First-principles data

3C-SiC, cobalt replacing silicon, 3C polytype, charge -1, spin 2, about D2d symmetry, nucleus: Si with 4 C at 1.85 to 1.89 Å, 3.08 Å from the atom with the most spin, mean of 8 alike; HSE06; net spin on the atom (in its Voronoi cell) 0.015 electrons; net s spin on the atom (in its PAW sphere) 0.001 electrons; net p spin on the atom (in its PAW sphere) 0.001 electrons; net d spin on the atom (in its PAW sphere) 0.006 electrons
monoclinic HfO$_2$, copper at an interstitial site paired with calcium replacing hafnium, charge +2, spin 1/2, about C1 symmetry, nucleus: Cu with 4 O at 1.80 to 1.83 Å, 1 Ca at 2.56 Å and 1 Hf at 2.60 Å, part of the defect, 3.86 Å from the atom with the most spin; PBEsol on HSE06 geometries; net spin on the atom (in its Voronoi cell) 0.003 electrons
diamond cubic Si (space group Fd$\bar{3}$m), substitutional tellurium dopant paired with a substitutional bismuth dopant, charge 0, spin 1/2, about C3v symmetry, nucleus: Si with 4 Si at 2.36 Å, 4.48 Å from the atom with the most spin, mean of 3 alike, the lower in isotropic coupling's size of 2 such; HSE06 (remark: probably depends on the cell's size); net spin on the atom (in its Voronoi cell) 0.002 electrons; net s spin on the atom (in its PAW sphere) 0.002 electrons